formula  system  functional  remark  result
bare W(110) surface  reaction [C4H9S]* + HfCp(NMe2)3 → NMe2* + [C4H9S]Hf(C5H5)(NMe2)2 (HfCp(NMe2)3 = (cyclopentadienyl)tris(dimethylamido)hafnium) at a full inhibitor layer of butanethiol (bound by BuSH → C4H9S* + ½ H2; 6.1 per nm²), 1.48 nm² supercell  rev-vdW-DF2//r²SCAN+rVV10  not checked against measurements; an inhibitor lifts off the surface, over an unknown barrier; from a constrained structure, not a true saddle  TS energy relative to separated reactants 8.49 eV; reaction barrier from the adsorbed state 8.96 eV
bare Cu(111) surface  reaction Ru(tmm)(CO)3 → Ru(CO)3* + tmm* (Ru(tmm)(CO)3 = tricarbonyl(trimethylenemethane)ruthenium) at a full inhibitor layer of butanoic acid (bound by nPrCOOH → C4H7O2* + ½ H2; 6.1 per nm²), less one molecule per cell,, 1.48 nm² supercell  optB88-vdW//r²SCAN+rVV10  not checked against measurements; an unconfirmed saddle; the inhibitors move aside, over an unknown barrier  TS energy relative to separated reactants 1.87 eV; reaction barrier from the adsorbed state 2.41 eV; increase in TS energy caused by the inhibitor, relative to the uninhibited surface, each at its best site 1.97 eV
bare Mo(110) surface  reaction [C4H9S]* + InMe3 → Me* + [C4H9S]InMe2* (InMe3 = trimethylindium) at a full inhibitor layer of butanethiol (bound by BuSH → C4H9S* + ½ H2; 5.9 per nm²), less one molecule per cell,, 1.54 nm² supercell  r²SCAN+rVV10  not checked against measurements; from a constrained structure, not a true saddle; the top may be a constrained point on the way into the layer  TS energy relative to separated reactants 0.44 eV
a-SiO2 slab with 4.1 surface OH per nm²  reaction O-[C3H9Si]* + Si(OH)(OtBu)3 → O-Si(OtBu)3* + [C3H9Si]OH (Si(OH)(OtBu)3 = tris(tert-butoxy)(hydroxy)silane) at a full inhibitor layer of (dimethylamino)trimethylsilane (bound by SiMe3(NMe2) + H* → SiC3H9* + C2H7N; 2.8 per nm²), 1.45 nm² supercell  r²SCAN+rVV10  not checked against measurements; from a constrained structure, not a true saddle; one patch of a glass that a learned potential made; the slab has a lower form  TS energy relative to separated reactants 2.89 eV; reaction barrier from the adsorbed state 3.63 eV
w-CoO(0001) with a bridging OH density of 5.7 × 10¹⁴ cm⁻² (Co native oxide model)  reaction MoO2Cl2 → MoO2Cl* + Cl* at a full inhibitor layer of 3-hexyne (bound by hexyne + H* → C6H11*; 2.8 per nm²), 1.40 nm² supercell  r²SCAN+rVV10  not checked against measurements; from a constrained structure, not a true saddle; the top may be a constrained point on the way into the layer  TS energy relative to separated reactants 0.78 eV; increase in TS energy caused by the inhibitor, relative to the uninhibited surface, each at its best site 3.26 eV
non-crystalline Si3N4 with 4.3 surface NH2 and 4.3 surface NH per square nanometer  reaction N-H* + Hf(NMe2)4 → N-Hf(NMe2)3* + HNMe2 (Hf(NMe2)4 = tetrakis(dimethylamido)hafnium) at a full inhibitor layer of pinacolborane (bound by HBpin + H* → BC6H12O2* + H2; 1.7 per nm²), less one molecule per cell,, 1.16 nm² supercell  r²SCAN+rVV10  not checked against measurements; its edge-sharing tetrahedra may be unusually reactive; one patch of a glass that a learned potential made; the slab has a lower form  TS energy relative to separated reactants -1.08 eV; increase in TS energy caused by the inhibitor, relative to the uninhibited surface, each at its best site -0.17 eV; reaction energy from the separated reactants to the adsorbed products -1.21 eV; reaction energy to the fully separated products, referenced to the separated reactants -0.57 eV
clean (100)-oriented TiN surface  reaction [C4H7O2]* + Mo(CO)6 → [C4H7O2]Mo(CO)5* + CO at a full inhibitor layer of butanoic acid (bound by nPrCOOH → C4H7O2* + ½ H2; 5.6 per nm²), less one molecule per cell,, 1.78 nm² supercell  rev-vdW-DF2//r²SCAN+rVV10  not checked against measurements; a higher saddle may lie on the way; an unconfirmed saddle  TS energy relative to separated reactants 1.41 eV; reaction barrier from the adsorbed state 1.72 eV
(-111) facet of monoclinic HfO2 bearing 2.3 terminal and 2.3 bridging hydroxyl (OH) groups per square nanometer  reaction O-H* + MoO2Cl2 → O-MoO2Cl* + HCl at a full inhibitor layer of butanethiol (bound by BuSH + OH* → C4H9S* + H2O; 3.8 per nm²), 1.31 nm² supercell  optB88-vdW//r²SCAN+rVV10  not checked against measurements; from a constrained structure, not a true saddle; the inhibitors move aside, over an unknown barrier; the products lie above the transition state  TS energy relative to separated reactants 0.30 eV; increase in TS energy caused by the inhibitor, relative to the uninhibited surface, each at its best site 1.98 eV
bare Ru(0001) surface  reaction CoCp2 → Co(C5H5)* + C5H5* (CoCp2 = bis(cyclopentadienyl)cobalt) at a full inhibitor layer of acetic acid (bound by AcOH → C2H3O2* + ½ H2; 7.6 per nm²), 1.57 nm² supercell  optB88-vdW//r²SCAN+rVV10  not checked against measurements; an inhibitor lifts off the surface, over an unknown barrier; from a constrained structure, not a true saddle; includes a rearrangement of the surface; the inhibitors move aside, over an unknown barrier  TS energy relative to separated reactants 4.40 eV; reaction barrier from the adsorbed state 4.85 eV; increase in TS energy caused by the inhibitor, relative to the uninhibited surface, each at its best site 5.38 eV
amorphous WO3 with 4.1 OH per nm² (a model of tungsten's native oxide)  reaction [C2H3O2]* + MoCl5 → Cl* + [C2H3O2]MoCl4 at a full inhibitor layer of acetic acid (bound by AcOH + OH* → C2H3O2* + H2O; 3.4 per nm²), less one molecule per cell,, 1.46 nm² cell  optB88-vdW//r²SCAN+rVV10  not checked against measurements; from a constrained structure, not a true saddle; one patch of a glass that a learned potential made  TS energy relative to separated reactants 0.10 eV; reaction barrier from the adsorbed state 1.25 eV
uncovered cubic TaN(100) in a distorted form  reaction HfCp(NMe2)3 → C11H22HfN3* + H* (by C-H scission, on the surface's metal atoms; HfCp(NMe2)3 = (cyclopentadienyl)tris(dimethylamido)hafnium), 1.54 nm² supercell  rev-vdW-DF2//r²SCAN+rVV10  r2SCAN+rVV10 missed its lab check on barriers; a structure isn't fully relaxed; its electronic state is in doubt; the ideal slab's distortion is peculiar to this cell  TS energy relative to separated reactants -1.79 eV